crystal & case & theory & remark & result \\
\hline
aqueous cleavage of the Ga-O bond of Ga(OH)2(H2O)-OIn(OH)2(H2O) (a cluster model of an oxide of In, Ga, Zn or Sn, such as IGZO or ITO) by oxalic acid & 1 M etchant, 3 more waters treated explicitly, bond from the metal to the incoming group forms first & LC-ωPBE-D3(BJ)/SMD//B3LYP-D4 & this method missed its lab check; includes the metal's uptake of water; the metal may hold too few waters; forms with a further bridge, which can be much lower, were left out & Gibbs energy of the reactant complex relative to the separated reactants (25 °C) -13.0 kJ/mol; Gibbs energy of the first transition state relative to the separated reactants (Ga-O forms, 25 °C) 31.1 kJ/mol; Gibbs energy of the first intermediate relative to the separated reactants (with the bond whole and a new group other than water on the metal, 25 °C) -46.4 kJ/mol; Gibbs energy of the second transition state relative to the separated reactants (2 H transfers, 25 °C) -16.2 kJ/mol; Gibbs energy of the second intermediate relative to the separated reactants (with the bond whole and a new group other than water on the metal, 25 °C) -12.3 kJ/mol; Gibbs energy of the third transition state relative to the separated reactants (Ga-O breaks, 25 °C) -3.2 kJ/mol \\
aqueous cleavage of the Hf-O bond of Hf(OH)3-OY(OH)2(H2O) (a cluster model of doped or mixed HfO2) by HF2⁻ & 1 M etchant, 3 more waters treated explicitly, bond from the metal to the incoming group forms first & ωB97M-V/SMD//B3LYP-D4 & this method missed its lab check; includes the metal's uptake of water; the metal may hold too few waters; forms with a further bridge, which can be much lower, were left out & Gibbs energy of the reactant complex relative to the separated reactants (25 °C) -101.1 kJ/mol; Gibbs energy of the first transition state relative to the separated reactants (Hf-F forms, 25 °C) -72.4 kJ/mol; Gibbs energy of the first intermediate relative to the separated reactants (with the bond whole and a new group other than water on the metal, 25 °C) -153.8 kJ/mol; Gibbs energy of the second transition state relative to the separated reactants (H transfer, 25 °C) -111.6 kJ/mol; Gibbs energy of the second intermediate relative to the separated reactants (with the bond whole and a new group other than water on the metal, 25 °C) -121.1 kJ/mol; Gibbs energy of the product complex relative to the separated reactants (25 °C) -163.4 kJ/mol \\
cleavage of the Si-N bond in Si(NHSiH$_3$)(NH$_2$)$_2$-NHSiH$_3$ (a Si3N4 model cluster) by aqueous F⁻ & 3 additional explicit water molecules, 1 M etchant, associative mechanism & ωB97M-V/SMD//B3LYP-D4 & this method missed its lab check & Gibbs energy of the reactant complex relative to the separated reactants (25 °C) 25.0 kJ/mol; Gibbs energy of the first transition state relative to the separated reactants (Si-F forms, 25 °C) 53.3 kJ/mol; Gibbs energy of the first intermediate relative to the separated reactants (adduct, 25 °C) 43.5 kJ/mol; Gibbs energy of the second intermediate relative to the separated reactants (adduct, 25 °C) 71.0 kJ/mol; Gibbs energy of the third transition state relative to the separated reactants (Si-N breaks, 25 °C) 79.9 kJ/mol; Gibbs energy of the product complex relative to the separated reactants (25 °C) 14.1 kJ/mol \\
Si–O bond-breaking reaction of water with Si(OH)F$_2$-OSiH$_3$ (a cluster mimicking SiO$_2$) promoted by F⁻(aq) & 3 additional explicit water molecules, 1 M etchant, associative mechanism & ωB97M-V/C-PCM//B3LYP-D4 & this method missed its lab check & Gibbs energy of the reactant complex relative to the separated reactants (25 °C) 9.6 kJ/mol; Gibbs energy of the first transition state relative to the separated reactants (Si-O forms and H transfer, 25 °C) 34.9 kJ/mol; Gibbs energy of the intermediate relative to the separated reactants (adduct, 25 °C) 2.3 kJ/mol; Gibbs energy of the second transition state relative to the separated reactants (Si-O breaks and H transfer, 25 °C) 30.6 kJ/mol; Gibbs energy of the product complex relative to the separated reactants (25 °C) 2.4 kJ/mol \\
the aqueous cleavage of the Si-N bond of Si(NH2)3-N(CH3)2 (a cluster model of SiCN) by HF2⁻ & 3 further explicit waters, etchant at 1 mol/L, associative path & ωB97M-V/SMD//B3LYP-D4 & this method missed its lab check & Gibbs energy of the reactant complex relative to the separated reactants (25 °C) 5.6 kJ/mol; Gibbs energy of the first transition state relative to the separated reactants (Si-F forms, 25 °C) 21.0 kJ/mol; Gibbs energy of the intermediate relative to the separated reactants (adduct, 25 °C) -25.7 kJ/mol; Gibbs energy of the second transition state relative to the separated reactants (Si-N breaks, 25 °C) -15.9 kJ/mol; Gibbs energy of the product complex relative to the separated reactants (25 °C) -38.0 kJ/mol \\
aqueous-phase Si–N bond breaking by H$_2$SO$_4$ in silicon nitride modeled by the Si(NHSiH$_3$)$_2$F-NHSiH$_3$ cluster & extra explicit H2O: 3, etchant: 1 mol/L, preassociated, mechanism: associative & LC-ωPBE-D3(BJ)/SMD//B3LYP-D4 & this method missed its lab check & Gibbs energy of the reactant complex relative to the separated reactants (25 °C) 10.4 kJ/mol; Gibbs energy of the first transition state relative to the separated reactants (Si-O forms and 2 H transfers, 25 °C) 23.5 kJ/mol; Gibbs energy of the intermediate relative to the separated reactants (adduct, 25 °C) 0.5 kJ/mol; Gibbs energy of the second transition state relative to the separated reactants (Si-N breaks, 25 °C) 21.9 kJ/mol; Gibbs energy of the product complex relative to the separated reactants (25 °C) -52.8 kJ/mol \\
cleavage of the Si–Br bond in Si(SiH$_3$)$_3$–Br (a cluster model of halogen-etched silicon) by HF in aqueous solution & 3 additional explicit water molecules, 1 M etchant, associative mechanism & PBE0-D3(BJ)/SMD//B3LYP-D4 & this method missed its lab check & Gibbs energy of the reactant complex relative to the separated reactants (25 °C) 32.4 kJ/mol; Gibbs energy of the first transition state relative to the separated reactants (Si-F forms and 2 H transfers, 25 °C) 36.6 kJ/mol; Gibbs energy of the intermediate relative to the separated reactants (adduct, 25 °C) 6.7 kJ/mol; Gibbs energy of the product complex relative to the separated reactants (25 °C) -3.1 kJ/mol \\
Si–O bond cleavage by aqueous HF$_2$⁻ in the low-k organosilicate cluster model Si(CH$_3$)(OH)$_2$-OSi(OH)$_3$ & 3 additional explicit water molecules, 1 M etchant, associative mechanism & ωB97M-V/SMD//B3LYP-D4 & this method missed its lab check & Gibbs energy of the reactant complex relative to the separated reactants (25 °C) 3.5 kJ/mol; Gibbs energy of the first transition state relative to the separated reactants (Si-F forms and H transfer, 25 °C) 44.9 kJ/mol; Gibbs energy of the first intermediate relative to the separated reactants (adduct, 25 °C) 44.2 kJ/mol; Gibbs energy of the second intermediate relative to the separated reactants (adduct, 25 °C) 40.6 kJ/mol; Gibbs energy of the third transition state relative to the separated reactants (Si-O breaks, 25 °C) 43.4 kJ/mol; Gibbs energy of the product complex relative to the separated reactants (25 °C) 2.2 kJ/mol \\
H$_2$SO$_4$-promoted Si–O hydrolysis in water of Si(CH$_3$)(OH)$_2$-OSiH$_3$ (a cluster model of low-k organosilicate glass) & extra explicit H2O: 3, etchant: 1 mol/L, preassociated, mechanism: associative & ωB97M-V/SMD//B3LYP-D4 & this method missed its lab check & Gibbs energy of the reactant complex relative to the separated reactants (25 °C) 21.2 kJ/mol; Gibbs energy of the first transition state relative to the separated reactants (Si-O forms, 25 °C) 70.8 kJ/mol; Gibbs energy of the first intermediate relative to the separated reactants (adduct, 25 °C) 66.4 kJ/mol; Gibbs energy of the second transition state relative to the separated reactants (H transfer, 25 °C) 69.1 kJ/mol; Gibbs energy of the second intermediate relative to the separated reactants (adduct, 25 °C) 67.6 kJ/mol; Gibbs energy of the third transition state relative to the separated reactants (Si-O breaks and H transfer, 25 °C) 76.3 kJ/mol \\
the aqueous cleavage of the Si-N bond of SiCl(OH)2-NHSiH3 (a cluster model of nitride with leftover Cl) by acid hydrolysis with H3O⁺ & 3 further explicit waters, etchant at 1 mol/L, associative path & r2SCAN-D4/SMD//B3LYP-D4 & this method missed its lab check & Gibbs energy of the reactant complex relative to the separated reactants (25 °C) 29.4 kJ/mol; Gibbs energy of the first transition state relative to the separated reactants (Si-O forms, 25 °C) 56.6 kJ/mol; Gibbs energy of the first intermediate relative to the separated reactants (adduct, 25 °C) 30.7 kJ/mol; Gibbs energy of the second transition state relative to the separated reactants (H transfer, 25 °C) 30.4 kJ/mol; Gibbs energy of the second intermediate relative to the separated reactants (adduct, 25 °C) 6.6 kJ/mol; Gibbs energy of the third transition state relative to the separated reactants (Si-N breaks, 25 °C) 35.5 kJ/mol \\
HF attack on Ge(OH)$_3$-OH in water with cleavage of the Ge-O bond & 3 additional explicit water molecules, 1 M etchant, associative mechanism & ωB97M-V/SMD//B3LYP-D4 & this method missed its lab check & Gibbs energy of the reactant complex relative to the separated reactants (25 °C) 21.3 kJ/mol; Gibbs energy of the first transition state relative to the separated reactants (Ge-F forms and 2 H transfers, 25 °C) 38.7 kJ/mol; Gibbs energy of the first intermediate relative to the separated reactants (adduct, 25 °C) 19.4 kJ/mol; Gibbs energy of the second intermediate relative to the separated reactants (adduct, 25 °C) 7.6 kJ/mol; Gibbs energy of the third intermediate relative to the separated reactants (adduct, 25 °C) 0.6 kJ/mol; Gibbs energy of the third transition state relative to the separated reactants (Ge-O breaks, 25 °C) 17.1 kJ/mol \\
aqueous cleavage of the Si-Si bond of Si(OH)3-SiH2BH3⁻ (a cluster model of boron-doped silicon) by HF & 3 additional explicit water molecules, 1 M etchant, associative mechanism & ωB97M-V/C-PCM//B3LYP-D4 & this method missed its lab check & Gibbs energy of the reactant complex relative to the separated reactants (25 °C) 15.7 kJ/mol; Gibbs energy of the first transition state relative to the separated reactants (Si-F forms, 25 °C) 94.9 kJ/mol; Gibbs energy of the intermediate relative to the separated reactants (adduct, 25 °C) 69.0 kJ/mol; Gibbs energy of the second transition state relative to the separated reactants (Si-Si breaks and 2 H transfers, 25 °C) 178.7 kJ/mol; Gibbs energy of the product complex relative to the separated reactants (25 °C) -127.3 kJ/mol \\
OH⁻-induced splitting of In(OH)F(H$_2$O)-NHIn(OH)$_2$(H$_2$O) (InN model cluster) at its In–N bond under aqueous conditions & 3 additional explicit water molecules, 1 M etchant, hydrolysis & ωB97M-V/C-PCM//B3LYP-D4 & this method missed its lab check; includes the metal's uptake of water; the metal may hold too few waters; forms with a further bridge, which can be much lower, were left out & Gibbs energy of the reactant complex relative to the separated reactants (25 °C) -78.3 kJ/mol; Gibbs energy of the transition state relative to the separated reactants (In-N breaks, 25 °C) -29.6 kJ/mol; Gibbs energy of the product complex relative to the separated reactants (25 °C) -53.0 kJ/mol \\
reaction of the OH⁻ ion with Ge(SiH$_3$)(OH)$_2$-H (a cluster model of SiGe) in water that breaks the Ge-H bond & 3 additional explicit water molecules, 1 M etchant, associative mechanism & r2SCAN-D4/SMD//B3LYP-D4 & this method missed its lab check & Gibbs energy of the reactant complex relative to the separated reactants (25 °C) 5.4 kJ/mol; Gibbs energy of the first transition state relative to the separated reactants (Ge-O forms and H transfer, 25 °C) 19.1 kJ/mol; Gibbs energy of the first intermediate relative to the separated reactants (adduct, 25 °C) 17.2 kJ/mol; Gibbs energy of the second transition state relative to the separated reactants (Ge-H breaks, 25 °C) 75.3 kJ/mol; Gibbs energy of the second intermediate relative to the separated reactants (with the bond broken and a new group on the center, 25 °C) 66.9 kJ/mol; Gibbs energy of the third transition state relative to the separated reactants (H transfer, 25 °C) 65.7 kJ/mol \\
Si–O hydrolysis (cluster: SiF$_3$-OSiH$_3$, model for: SiO$_2$, reagent and solvent: water) & neat H₂O, associative path, 3 added explicit H₂O & r2SCAN-D4/SMD//B3LYP-D4 & this method missed its lab check & Gibbs energy of the reactant complex relative to the separated reactants (25 °C) 18.3 kJ/mol; Gibbs energy of the first transition state relative to the separated reactants (Si-O forms, 25 °C) 25.6 kJ/mol; Gibbs energy of the first intermediate relative to the separated reactants (adduct, 25 °C) 3.8 kJ/mol; Gibbs energy of the second intermediate relative to the separated reactants (adduct, 25 °C) -4.0 kJ/mol; Gibbs energy of the third transition state relative to the separated reactants (Si-O breaks and H transfer, 25 °C) 24.0 kJ/mol; Gibbs energy of the product complex relative to the separated reactants (25 °C) 5.9 kJ/mol \\
aqueous cleavage of the Si-B bond of SiH2(OH)-BH3⁻ (a cluster model of boron-doped silicon) by water & microsolvated by 3 additional waters, in pure water, direct adduct-free channel & LC-ωPBE-D3(BJ)/SMD//B3LYP-D4 & this method missed its lab check & Gibbs energy of the reactant complex relative to the separated reactants (25 °C) 16.7 kJ/mol; Gibbs energy of the first transition state relative to the separated reactants (H transfer, 25 °C) 140.1 kJ/mol; Gibbs energy of the intermediate relative to the separated reactants (with the bond whole, 25 °C) 49.9 kJ/mol; Gibbs energy of the second transition state relative to the separated reactants (Si-O forms and Si-B breaks, 25 °C) 63.5 kJ/mol; Gibbs energy of the product complex relative to the separated reactants (25 °C) -72.0 kJ/mol \\
cleavage of the Si-N bond in Si(NH$_2$)$_2$F-NHSiH$_3$ (a Si3N4 model cluster) by aqueous F⁻ & 2 additional explicit water molecules, 1 M etchant, associative mechanism & ωB97M-V/C-PCM//B3LYP-D4 & this method missed its lab check & Gibbs energy of the reactant complex relative to the separated reactants (25 °C) 28.2 kJ/mol; Gibbs energy of the first transition state relative to the separated reactants (Si-O forms and H transfer, 25 °C) 62.6 kJ/mol; Gibbs energy of the first intermediate relative to the separated reactants (adduct, 25 °C) 30.8 kJ/mol; Gibbs energy of the second transition state relative to the separated reactants (2 H transfers, 25 °C) 44.3 kJ/mol; Gibbs energy of the second intermediate relative to the separated reactants (adduct, 25 °C) -7.4 kJ/mol; Gibbs energy of the third transition state relative to the separated reactants (Si-F forms, 25 °C) 56.5 kJ/mol \\
the aqueous cleavage of the B-O bond of B(OH)2-OSi(OH)3 (a cluster model of borosilicate glass) by water (helped by acetic acid) & 3 further explicit waters, etchant at 1 mol/L, associative path & ωB97M-V/SMD//B3LYP-D4 & this method missed its lab check & Gibbs energy of the reactant complex relative to the separated reactants (25 °C) 7.2 kJ/mol; Gibbs energy of the first transition state relative to the separated reactants (B-O forms, 25 °C) 39.0 kJ/mol; Gibbs energy of the first intermediate relative to the separated reactants (adduct, 25 °C) 26.0 kJ/mol; Gibbs energy of the second intermediate relative to the separated reactants (adduct, 25 °C) 45.1 kJ/mol; Gibbs energy of the third transition state relative to the separated reactants (B-O breaks, 25 °C) 46.8 kJ/mol; Gibbs energy of the product complex relative to the separated reactants (25 °C) 12.3 kJ/mol \\
the aqueous oxidation of the Si-Ge bond of Si(GeH3)(OH)2-GeH3 (a cluster model of SiGe) by H2O2 with HCl & 3 further explicit waters, etchant at 1 mol/L, its parts already together, multistep oxidation & r2SCAN-D4/SMD//B3LYP-D4 & this method missed its lab check & Gibbs energy of the reactant complex relative to the separated reactants (25 °C) 5.5 kJ/mol; Gibbs energy of the first transition state relative to the separated reactants (Si-O forms and H transfer, 25 °C) 50.6 kJ/mol; Gibbs energy of the intermediate relative to the separated reactants (adduct, 25 °C) 46.1 kJ/mol; Gibbs energy of the second transition state relative to the separated reactants (Ge-O forms, Si-Ge breaks, O-O breaks and H transfer, 25 °C) 50.8 kJ/mol; Gibbs energy of the product complex relative to the separated reactants (25 °C) -466.7 kJ/mol \\
the aqueous cleavage of the Si-N bond of Si(NH2)F2-NH2 (a cluster model of silicon nitride) by acid hydrolysis with H3O⁺ & 3 further explicit waters, etchant at 1 mol/L, associative path & DLPNO-CCSD(T)/CBS//B3LYP-D4 plus ωB97M-V/SMD solvation & this method missed its lab check & Gibbs energy of the reactant complex relative to the separated reactants (25 °C) 31.1 kJ/mol; Gibbs energy of the first intermediate relative to the separated reactants (adduct, 25 °C) -17.0 kJ/mol; Gibbs energy of the second transition state relative to the separated reactants (H transfer, 25 °C) -13.5 kJ/mol; Gibbs energy of the second intermediate relative to the separated reactants (adduct, 25 °C) -19.7 kJ/mol; Gibbs energy of the third intermediate relative to the separated reactants (adduct, 25 °C) -20.6 kJ/mol; Gibbs energy of the fourth intermediate relative to the separated reactants (adduct, 25 °C) -74.1 kJ/mol \\
aqueous cleavage of the Si-O bond of Si(CH3)3-OSi(OH)3 (a cluster model of a silylated oxide or low-k film) by water (helped by H3PO4) & direct mechanism with no adduct intermediate, 3 additional explicit waters, etchant concentration 1 mol/L & ωB97M-V/C-PCM//B3LYP-D4 & this method missed its lab check & Gibbs energy of the reactant complex relative to the separated reactants (25 °C) 39.0 kJ/mol; Gibbs energy of the transition state relative to the separated reactants (Si-O forms, Si-O breaks and 2 H transfers, 25 °C) 110.0 kJ/mol; Gibbs energy of the product complex relative to the separated reactants (25 °C) 24.8 kJ/mol \\
the aqueous cleavage of the Ge-Si bond of Ge(SiH3)(OH)2-SiH3 (a cluster model of SiGe) by NH3 & 3 further explicit waters, etchant at 1 mol/L, direct path with no adduct & PBE0-D3(BJ)/SMD//B3LYP-D4 & this method missed its lab check & Gibbs energy of the reactant complex relative to the separated reactants (25 °C) 15.0 kJ/mol; Gibbs energy of the intermediate relative to the separated reactants (with the bond broken and a new group on the center, 25 °C) 132.5 kJ/mol; Gibbs energy of the second transition state relative to the separated reactants (H transfer, 25 °C) 131.3 kJ/mol; Gibbs energy of the product complex relative to the separated reactants (25 °C) 28.9 kJ/mol \\
wet-etch step in which liquid water breaks the Si(OH)F-Si bond on a Si(100)-like edge of the H-capped Si10 cage & microsolvated by 3 additional waters, in pure water, direct adduct-free channel & r2SCAN-D4/SMD//B3LYP-D4 & this method missed its lab check & Gibbs energy of the reactant complex relative to the separated reactants (25 °C) 3.3 kJ/mol; Gibbs energy of the first transition state relative to the separated reactants (Si-O forms, Si-Si breaks and 2 H transfers, 25 °C) 68.3 kJ/mol; Gibbs energy of the intermediate relative to the separated reactants (with the bond broken and a new group on the center, 25 °C) 41.4 kJ/mol; Gibbs energy of the second transition state relative to the separated reactants (2 H transfers, 25 °C) 34.3 kJ/mol; Gibbs energy of the product complex relative to the separated reactants (25 °C) -78.0 kJ/mol \\
breaking of the Ge-F bond on acid hydrolysis of the [GeF$_4$-F]⁻ anion by H$_3$O⁺ in water & 3 additional explicit water molecules, 1 M etchant, associative mechanism & PBE0-D3(BJ)/SMD//B3LYP-D4 & this method missed its lab check & Gibbs energy of the reactant complex relative to the separated reactants (25 °C) 22.8 kJ/mol; Gibbs energy of the intermediate relative to the separated reactants (adduct, 25 °C) 8.5 kJ/mol; Gibbs energy of the second transition state relative to the separated reactants (Ge-F breaks and 2 H transfers, 25 °C) 57.0 kJ/mol; Gibbs energy of the product complex relative to the separated reactants (25 °C) 20.4 kJ/mol \\